According to r2SCAN+rVV10, PbSi6C3 (R3m) has a crystal density of 4.603 g/cm^3, an average nearest-neighbor distance ⟨d_NN⟩ of 2.036 Å, a lattice constant a of 3.156 Å, a unit-cell parameter c of 51.67 Å and a mean radius of the first coordination shell around the lead site of 2.579 Å.
At the r2SCAN level, Cu6S3Se2Te (R3m) shows a crystal density of 5.470 g/cm^3, an average nearest-neighbor distance ⟨d_NN⟩ of 2.279 Å, a lattice constant a of 3.743 Å, a unit-cell parameter c of 57.27 Å and a Cu-site bond length averaged over the 4 nearest neighbours of 2.333 Å.